Calculated properties

Within PBE+U, Ca3MnO6Pt (space group R-3c) is found to have an a-axis length of 9.326 Å and a unit-cell parameter c of 11.14 Å.
ordered Sc0.5In0.25Al0.25N (space group P2/m) (-1% biaxial strain in the (001) plane) was studied in DFT (LDA), where its a-axis length equals 5.254 Å, its b lattice parameter equals 3.103 Å, its unit-cell parameter c equals 5.446 Å, its volumetric mass density equals 5.705 g/cm3, its average nearest-neighbor distance equals 2.150 Å and its smallest first-neighbour distance of aluminum equals 2.102 Å.